When the reaction Hf-O-H* + Zr(NMe2)4 → Hf-O-Zr(NMe2)3* + HNMe2 (next cycle's ligand exchange; following O-H* + HfCl4 → O-HfCl3* + HCl and then O-HfCl3* + H2O → O-HfCl2(OH)* + HCl and then O-HfCl2(OH)* + H2O → O-HfCl(OH)2* + HCl and then O-HfCl(OH)2* + H2O → O-Hf(OH)3* + HCl; the grafted Hf is bonded to one O and one OH of the surface) on hydroxylated α-cristobalite SiO2(101) with 4.9 single silanols per nm² (1.63 nm² cell) is calculated with RPBE//r2SCAN+rVV10 (remark: not checked against measurements), the adsorption energy of the reactant before it reacts (negative values mean binding) is 0.12 eV, the ΔE_rxn from the separated reactants to the separated products is -0.41 eV, the overall reaction energy at the best site found, separated reactants to separated products is -0.56 eV, the energy of reaction from isolated reactants to adsorbed products, before any product desorbs is -0.70 eV and the product desorption energy is 0.29 eV. We ran HSE06-D3(BJ)//r2SCAN+rVV10 on the reaction Si3H8(g) → Si3H7* + H* (dissociative adsorption) at two bonded surface atoms (bare Si and bare Si) on otherwise H-terminated Si(110) (1.25 nm² cell) (remark: not checked against measurements) and found that its ΔE_ads of the pre-reaction complex (negative when bound) is -0.83 eV and its final-state energy referenced to the separated reactants is -2.68 eV. When the reaction S-H* + Hf(NMe2)4 → S-Hf(NMe2)3* + HNMe2 (first ligand exchange) on Ge(100)-(2×1), with one SH and one H on each dimer, and every SH on the same side of the row (1.28 nm² cell) is calculated with rev-vdW-DF2//r2SCAN+rVV10 (remark: not checked against measurements; the reference surface relaxed to a lower form), the adsorption energy of the reactant before it reacts (negative values mean binding) is -0.60 eV, the ΔE_rxn from the separated reactants to the separated products is -1.01 eV, the energy of reaction from isolated reactants to adsorbed products, before any product desorbs is -1.38 eV and the product desorption energy is 0.37 eV. When the reaction Si2H6(g) → SiH3* + SiH3* (dissociative adsorption; SiH3 goes to the As atom and SiH3 to the Si atom) at the two atoms of one dimer (bare Si and bare As) on 2×1-reconstructed Si(001), otherwise H-terminated (2.36 nm² cell) is calculated with RPBE//r2SCAN+rVV10 (remark: not checked against measurements), the adsorption energy of the reactant before it reacts (negative values mean binding) is 0.29 eV and the product energy referenced to the separated reactants is 0.17 eV. When the etch step CH3Cl(g) → CH3 (on 1 N) + Cl (on 1 Si), with the surface's N-Si parted (CH3Cl breaking its C-Cl bond) on β-Si3N4(10-10) surface without terminating groups (1.32 nm² cell) is calculated with RPBE//r2SCAN+rVV10 (remark: not checked against measurements), the ΔE_ads prior to reaction (< 0 when bound) is -0.55 eV and the relative energy of the product (separated reactants = 0) is -3.34 eV. We ran RPBE//r2SCAN+rVV10 on the ligand transfer O* + Hacac → O-H* + acac*, which hands acac to a top Hf atom (originally bonded to 6 O) on clean monoclinic HfO2(-111) surface (1.31 nm² cell) (remark: not checked against measurements) and found that its ΔE_ads before reaction (negative if bound) is -0.01 eV, its energy of reaction, separated reactants to product is -0.59 eV and its reaction energy (from the separated reactants to the product, in the surface's lowest form found) is -0.90 eV. We ran r2SCAN+rVV10 on the reaction O-H* + ZnMe2 → O-ZnMe* + CH4 (first ligand exchange) on hydroxylated β-Ga2O3(010) surface (5.8 terminal OH nm⁻², 5.8 bridging OH nm⁻²) (1.37 nm² cell) (remark: not checked against measurements) and found that its adsorption energy of the reactant before it reacts (negative values mean binding) is -0.80 eV, its ΔE_rxn from the separated reactants to the separated products is -2.00 eV, its energy of reaction from isolated reactants to adsorbed products, before any product desorbs is -2.16 eV and its product desorption energy is 0.16 eV. We ran HSE06-D3(BJ)//r2SCAN+rVV10 with a CCSD(T) cluster correction on the reaction H(g) + Cl* → HCl(g) (abstraction by a radical) at a surface Ge atom next to Ge on Si(001) surface with a 2×1 surface unit cell and Cl termination (2.36 nm² cell) (remark: not checked against measurements) and found that its adsorption energy of the reactant before it reacts (negative values mean binding) is -0.02 eV, its ΔE_rxn from the separated reactants to the separated products is -0.91 eV, its energy of reaction from isolated reactants to adsorbed products, before any product desorbs is -1.17 eV and its product desorption energy is 0.26 eV. When the etch step NF3(g) → F (on 2 Cu) + NF2 (on 3 Cu) (NF3 breaking its N-F bond) on clean Cu(100) (1.01 nm² cell) is calculated with rev-vdW-DF2//r2SCAN+rVV10 (remark: not checked against measurements), the ΔE_ads before reaction (negative if bound) is -0.11 eV and the energy of reaction, separated reactants to product is -2.05 eV. When the ligand transfer F* + Zn(CH3)2 → CH3* + ZnF(CH3), which hands CH3 to a top Al atom (originally bonded to 3 O and 3 F) on fluorinated α-Al2O3(0001), with 15.3 F per nm² (1.37 nm² cell) is calculated with RPBE//r2SCAN+rVV10 (remark: not checked against measurements), the ΔE_ads before reaction (negative if bound) is 0.17 eV and the ΔE_rxn (separated reactants → separated products, lowest-energy surface configuration found) is 1.91 eV. When the reaction (O)2Zr(NMe2)2* + H2O → (O)2Zr(NMe2)(OH)* + HNMe2 (co-reactant's ligand exchange; following O-H* + Zr(NMe2)4 → O-Zr(NMe2)3* + HNMe2 and then O-H* + O-Zr(NMe2)3* → (O)2Zr(NMe2)2* + HNMe2; the grafted Zr is bonded to four O of the surface) on hydroxylated ZrO2 (monoclinic) (-111), 4.5 bridging OH/nm^2 (1.33 nm² cell) is calculated with RPBE//r2SCAN+rVV10 (remark: not checked against measurements), the adsorption energy of the reactant before it reacts (negative values mean binding) is -0.81 eV, the ΔE_rxn from the separated reactants to the separated products is -0.22 eV, the overall reaction energy at the best site found, separated reactants to separated products is -1.21 eV, the energy of reaction from isolated reactants to adsorbed products, before any product desorbs is -0.78 eV and the product desorption energy is 0.56 eV. When the ligand transfer F* + BCl3 → Cl* + BFCl2, which hands Cl to a top Ga atom (originally bonded to 5 F) on 5-fold site on the GaF3(01-12) surface (2.01 nm² cell) is calculated with RPBE//r2SCAN+rVV10 (remark: not checked against measurements), the ΔE_ads before reaction (negative if bound) is 0.14 eV and the energy of reaction from the isolated reactants to the adsorbed products, without desorption is 0.25 eV. We ran r2SCAN+rVV10 on the reaction H2(g) → H* + H* (dissociative adsorption; H goes to the Al adatom and H to the N rest atom) at an adatom and the nearest rest atom (bare Al and bare N) on clean AlN(000-1)-(2×2) surface with Al adatoms (1.00 nm² cell) (remark: not checked against measurements) and found that its adsorption energy of the reactant before it reacts (negative values mean binding) is -0.20 eV and its product energy referenced to the separated reactants is -2.57 eV. When the ligand transfer O* + SF4 → O-SF3* + F*, which hands F to a top Ti atom (originally bonded to 5 O) on anatase TiO2(101) without adsorbates (1.55 nm² cell) is calculated with r2SCAN+rVV10 (remark: not checked against measurements; a ligand has nearly transferred in the adsorbed state), the ΔE_ads before reaction (negative if bound) is -1.11 eV. We ran HSE06-D3(BJ)//r2SCAN+rVV10 on the etch step (*Si)3CH + H2O(g) → (*Si)3C(OH) + H2(g) (H2O replacing H) on SiC (4H polytype, (000-1) surface, each top C singly H-terminated) (0.98 nm² cell) (remark: not checked against measurements; on the hexagonally stacked one of this polytype's two terraces) and found that its ΔE_ads prior to reaction (< 0 when bound) is -0.16 eV, its ΔE (separated reactants → separated products) is 1.55 eV, its ΔE_rxn from isolated reactants to adsorbed products (before desorption) is 1.48 eV and its desorption energy of the gas-phase product is 0.07 eV. We ran ωB97M-V//r2SCAN+rVV10 on the reaction O-H* + Hf(NMe2)4 → O-Hf(NMe2)3* + HNMe2 (first ligand exchange) on hydroxylated MgO(111) with 13.1 μ-OH per nm² (0.91 nm² cell) (remark: not checked against measurements) and found that its adsorption energy of the reactant before it reacts (negative values mean binding) is -1.11 eV, its ΔE_rxn from the separated reactants to the separated products is -2.16 eV, its overall reaction energy at the best site found, separated reactants to separated products is -2.21 eV and its energy of reaction from isolated reactants to adsorbed products, before any product desorbs is -2.10 eV. We ran r2SCAN+rVV10 on the ligand transfer F* + Si(CH3)4 → CH3* + SiF(CH3)3, which hands CH3 to a top Ca atom (originally bonded to 7 F) on (111) facet of CaF2 (1.52 nm² cell) (remark: not checked against measurements) and found that its ΔE_ads before reaction (negative if bound) is -0.35 eV, its ΔE_rxn (separated reactants → separated products) is 1.51 eV, its energy of reaction from the isolated reactants to the adsorbed products, without desorption is 0.99 eV and its E_des of the gaseous product is 0.52 eV. When the reaction Ge2H6(g) → GeH3* + GeH3* (dissociative adsorption) at the two atoms of one dimer (bare Si and bare Si) on Si(001)-(2×1):H with one P atom in the nearest like top-layer position not directly bonded to the reaction site, which is itself not part of the H coverage (no H on P, 2.36 nm² cell) is calculated with rev-vdW-DF2//r2SCAN+rVV10 (remark: not checked against measurements), the adsorption energy of the reactant before it reacts (negative values mean binding) is -0.55 eV and the product energy referenced to the separated reactants is -2.50 eV. We ran HSE06-D3(BJ)//r2SCAN+rVV10 on the reaction N-H* + HfCl4 → N-HfCl3* + HCl (first ligand exchange) on GaN(10-10) with Ga-NH2 and N-H surface groups, one on each top Ga and N atom (0.99 nm² cell) (remark: not checked against measurements) and found that its adsorption energy of the reactant before it reacts (negative values mean binding) is -2.66 eV, its ΔE_rxn from the separated reactants to the separated products is -0.53 eV, its overall reaction energy at the best site found, separated reactants to separated products is -0.93 eV, its energy of reaction from isolated reactants to adsorbed products, before any product desorbs is -2.27 eV and its product desorption energy is 1.74 eV. When the ligand transfer O* + NbF5 → O-NbF4* + F*, which hands F to a top W atom (originally bonded to 5 O) on bare monoclinic WO3(001) (1.08 nm² cell) is calculated with RPBE//r2SCAN+rVV10 (remark: not checked against measurements), the ΔE_ads before reaction (negative if bound) is -0.13 eV and the energy change of reaction from isolated reactants to product, best site found is 1.24 eV.